Calculated properties

Crystal & Case & Method & Remark & Result \\
\hline
aqueous cleavage of the Si-Si bond of SiH2(OH)-SiH2BH3⁻ (a cluster model of boron-doped silicon) by F⁻ & 3 further explicit waters, etchant at 1 mol/L, associative path & r2SCAN-D4/SMD//B3LYP-D4 & this method missed its lab check; the change with temperature is unreliable; continuum solvation is poor at so high a charge & log10(k_Eyring/s⁻¹) per bond at 80 °C with 1 mol/L etchant -5.9 \\
the aqueous cleavage of the Si-Si bond of SiH3-SiH3 (a cluster model of silicon) by H3PO4 & 3 further explicit waters, etchant at 1 mol/L, direct path with no adduct & r2SCAN-D4/SMD//B3LYP-D4 & this method missed its lab check; the change with temperature is unreliable & log10(k_Eyring/s⁻¹) per bond at 80 °C with 1 mol/L etchant -7.3; log10(k_Eyring/s⁻¹) per bond at 160 °C with 1 mol/L etchant -5.2 \\
the aqueous cleavage of the Si-H bond of Si(BH3⁻)(SiH3)(OH)-H (a cluster model of silicon with boron) by water & 3 further explicit waters, in pure water, direct path with no adduct & DLPNO-CCSD(T)/CBS//B3LYP-D4 plus ωB97M-V/SMD solvation & this method missed its lab check; the change with temperature is unreliable & log10 of the Eyring rate constant per bond (s⁻¹) in pure water at 80 °C -12.8; log10 of the Eyring rate constant per bond (s⁻¹) in pure water at 160 °C -9.7 \\
Si–H bond-breaking reaction of Si(GeH₃)₃–H, a cluster model for SiGe, with OH⁻(aq) & 3 further explicit waters, etchant at 1 mol/L, associative path & LC-ωPBE-D3(BJ)/SMD//B3LYP-D4 & this method missed its lab check; the change with temperature is unreliable & log10(k_Eyring/s⁻¹) per bond at 80 °C with 1 mol/L etchant -1.6 \\
the aqueous cleavage of the Si-O bond of Si(OH)3-OGe(OH)3 (a cluster model of SiGe's oxide) by OH⁻ & 3 further explicit waters, etchant at 1 mol/L, associative path & r2SCAN-D4/SMD//B3LYP-D4 & this method missed its lab check; the change with temperature is unreliable & log10(k_Eyring/s⁻¹) per bond at 80 °C with 1 mol/L etchant 5.5 \\
GeH₂(SiH₃)-H + HO₂⁻ reaction (Ge-H oxidation in water, cluster model of SiGe) & 3 further explicit waters, etchant at 1 mol/L, one-step oxidation & r2SCAN-D4/SMD//B3LYP-D4 & this method missed its lab check; the change with temperature is unreliable; B3LYP-D4 and ωB97M-V disagree, so the saddle may be misplaced; ωB97M-V's barriers for Ge and SiGe are far above those from measured etch rates & log10(k_Eyring/s⁻¹) per bond at 80 °C with 1 mol/L etchant -0.4 \\
aqueous-phase HF₂⁻ attack cleaving the Ta–N linkage of the TaO(OH)₂-NHTaO(OH)₂ cluster representing an oxidized tantalum nitride surface & 3 further explicit waters, etchant at 1 mol/L, a path on which the metal first binds the new group & r2SCAN-D4/SMD//B3LYP-D4 & this method missed its lab check; the change with temperature is unreliable; the metal has fewer neighbors than in many solids, so may react far more easily than its film; the metal may hold too few waters; ωB97M-V's barriers on metals are below measured ones; forms with a further bridge, which can be much lower, were left out & log10(k_Eyring/s⁻¹) per bond at 80 °C with 1 mol/L etchant 6.2 \\
the aqueous cleavage of the Ge-Si bond of Ge(OH)3-SiH3 (a cluster model of SiGe) by F⁻ & 3 further explicit waters, etchant at 1 mol/L, associative path & PBE0-D3(BJ)/SMD//B3LYP-D4 & this method missed its lab check; the change with temperature is unreliable; ωB97M-V's barriers for Ge and SiGe are far above those from measured etch rates & log10(k_Eyring/s⁻¹) per bond at 80 °C with 1 mol/L etchant -9.3 \\
HCl-mediated Ga–O bond scission in the Ga₂O₃ model cluster Ga(OH)₂(H₂O)-OGa(OH)₂(H₂O) in water & 3 further explicit waters, etchant at 1 mol/L, its parts already together, a path on which the metal first binds the new group & PBE0-D3(BJ)/SMD//B3LYP-D4 & this method missed its lab check; the change with temperature is unreliable; the metal has fewer neighbors than in many solids, so may react far more easily than its film; the metal may hold too few waters; ωB97M-V's barriers on metals are below measured ones; forms with a further bridge, which can be much lower, were left out & log₁₀(k_TST/s⁻¹) per bond (80 °C, [preassociated etchant] = 1 M) 8.1 \\
reaction Ge(GeH₃)₂(SiH₃)-H + F⁻ (Ge-H cleavage, aqueous, SiGe cluster model) & 3 further explicit waters, etchant at 1 mol/L, direct path with no adduct & PBE0-D3(BJ)/SMD//B3LYP-D4 & this method missed its lab check; the change with temperature is unreliable; ωB97M-V's barriers for Ge and SiGe are far above those from measured etch rates & log10(k_Eyring/s⁻¹) per bond at 80 °C with 1 mol/L etchant -13.5 \\
aqueous cleavage of the Si-H bond of Si(SiH3)(PH2)(OH)-H (a cluster model of silicon with phosphorus) by F⁻ & 3 further explicit waters, etchant at 1 mol/L, associative path & r2SCAN-D4/SMD//B3LYP-D4 & this method missed its lab check; the change with temperature is unreliable; rough, as its top isn't a saddle & log10(k_Eyring/s⁻¹) per bond at 80 °C with 1 mol/L etchant 0.6 \\
aqueous reaction Si(OH)₃-OH + H₃PO₄ (Si-O bond cleavage) & 3 further explicit waters, etchant at 1 mol/L, associative path & DLPNO-CCSD(T)/CBS//B3LYP-D4 plus ωB97M-V/SMD solvation & this method missed its lab check; the change with temperature is unreliable & log10(k_Eyring/s⁻¹) per bond at 80 °C with 1 mol/L etchant 1.0; log10(k_Eyring/s⁻¹) per bond at 160 °C with 1 mol/L etchant 1.2 \\
splitting of Si(OH)₃-OSi(OH)₃ (model cluster for SiO₂) at its Si–O bond by the HF₂⁻ anion together with the NH₄⁺ cation in aqueous medium & 3 further explicit waters, etchant at 1 mol/L, its parts already together, associative path & r2SCAN-D4/SMD//B3LYP-D4 & this method missed its lab check; the change with temperature is unreliable & log₁₀(k_TST/s⁻¹) per bond (80 °C, [preassociated etchant] = 1 M) 6.2 \\
F⁻ attack on Si(SiH₃)₂(OH)–H (molecular model of silicon) in water with rupture of the Si–H bond & 3 further explicit waters, etchant at 1 mol/L, associative path & PBE0-D3(BJ)/SMD//B3LYP-D4 & this method missed its lab check; the change with temperature is unreliable & log10(k_Eyring/s⁻¹) per bond at 80 °C with 1 mol/L etchant -0.3 \\
the aqueous cleavage of the Hf-O bond of Hf(OH)3-OHf(OH)3 (a cluster model of HfO2) by water & 3 further explicit waters, in pure water, hydrolysis & r2SCAN-D4/SMD//B3LYP-D4 & this method missed its lab check; the change with temperature is unreliable; the metal has fewer neighbors than in many solids, so may react far more easily than its film; the metal may hold too few waters; ωB97M-V's barriers on metals are below measured ones; forms with a further bridge, which can be much lower, were left out & log10 of the Eyring rate constant per bond (s⁻¹) in pure water at 80 °C 3.9; log10 of the Eyring rate constant per bond (s⁻¹) in pure water at 160 °C 5.4 \\
acidic Si–O hydrolysis (cluster: Si(OSiH₃)₂Cl-OSiH₃, model for: SiO₂, etchant: aq. H₃O⁺) & 3 further explicit waters, etchant at 1 mol/L, associative path & PBE0-D3(BJ)/SMD//B3LYP-D4 & this method missed its lab check; the change with temperature is unreliable; a lower path may exist; probably too high, as the hydronium must stay beside the bond & log10(k_Eyring/s⁻¹) per bond at 80 °C with 1 mol/L etchant -6.3; log10(k_Eyring/s⁻¹) per bond at 160 °C with 1 mol/L etchant -4.7 \\
aqueous cleavage of the Si-O bond of Si(OH)3-OSO2OH (a cluster model of SiO2 in sulfuric acid) by H3PO4 & 3 further explicit waters, etchant at 1 mol/L, associative path & ωB97M-V/C-PCM//B3LYP-D4 & this method missed its lab check; the change with temperature is unreliable & log10(k_Eyring/s⁻¹) per bond at 80 °C with 1 mol/L etchant 7.3; log10(k_Eyring/s⁻¹) per bond at 160 °C with 1 mol/L etchant 6.9 \\
the aqueous oxidation of the Si-Ge bond of SiH2(OH)-Ge(GeH3)3 (a cluster model of SiGe) by peracetic acid & 3 further explicit waters, etchant at 1 mol/L, multistep oxidation & PBE0-D3(BJ)/SMD//B3LYP-D4 & this method missed its lab check; the change with temperature is unreliable; ωB97M-V's barriers for Ge and SiGe are far above those from measured etch rates & log10(k_Eyring/s⁻¹) per bond at 80 °C with 1 mol/L etchant 1.7 \\
water attack on Ge(SiH₃)F₂–H (molecular model of SiGe) with Ge–H bond scission in the aqueous phase & 3 further explicit waters, in pure water, associative path & r2SCAN-D4/SMD//B3LYP-D4 & this method missed its lab check; the change with temperature is unreliable; ωB97M-V's barriers for Ge and SiGe are far above those from measured etch rates & log10 of the Eyring rate constant per bond (s⁻¹) in pure water at 80 °C -1.6; log10 of the Eyring rate constant per bond (s⁻¹) in pure water at 160 °C -0.3 \\
aqueous cleavage of the Si-O bond of SiF3-OSO2OH (a cluster model of SiO2 in sulfuric acid) by water (helped by H3PO4) & 3 further explicit waters, etchant at 1 mol/L, associative path & ωB97M-V/C-PCM//B3LYP-D4 & this method missed its lab check; the change with temperature is unreliable; a lower path may exist & log10(k_Eyring/s⁻¹) per bond at 80 °C with 1 mol/L etchant 8.2; log10(k_Eyring/s⁻¹) per bond at 160 °C with 1 mol/L etchant 9.2 \\
aqueous cleavage of the Al-O bond of Al(OH)2(H2O)-OSi(OH)3 (a cluster model of a silicate of Al) by HF2⁻ with NH4⁺ & 3 further explicit waters, etchant at 1 mol/L, its parts already together, a path on which the metal first binds the new group & PBE0-D3(BJ)/SMD//B3LYP-D4 & this method missed its lab check; the change with temperature is unreliable; the metal has fewer neighbors than in many solids, so may react far more easily than its film; the metal may hold too few waters; ωB97M-V's barriers on metals are below measured ones; forms with a further bridge, which can be much lower, were left out & log₁₀(k_TST/s⁻¹) per bond (80 °C, [preassociated etchant] = 1 M) 3.7 \\
the aqueous cleavage of the Si-O bond of Si(CH3)3-OSiH3 (a cluster model of a low-k organosilicate) by HF & 3 further explicit waters, etchant at 1 mol/L, associative path & ωB97M-V/C-PCM//B3LYP-D4 & this method missed its lab check; the change with temperature is unreliable & log10(k_Eyring/s⁻¹) per bond at 80 °C with 1 mol/L etchant -6.7 \\
reaction Si(GeH₃)(SiH₃)₂-H + F⁻ (Si-H cleavage, aqueous, SiGe cluster model) & 3 further explicit waters, etchant at 1 mol/L, associative path & r2SCAN-D4/SMD//B3LYP-D4 & this method missed its lab check; the change with temperature is unreliable & log10(k_Eyring/s⁻¹) per bond at 80 °C with 1 mol/L etchant -5.7 \\
the aqueous cleavage of the Si-O bond of SiF3-OSi(OH)2F (a cluster model of SiO2) by HF & 3 further explicit waters, etchant at 1 mol/L, associative path & PBE0-D3(BJ)/SMD//B3LYP-D4 & this method missed its lab check; the change with temperature is unreliable & log10(k_Eyring/s⁻¹) per bond at 80 °C with 1 mol/L etchant 8.1 \\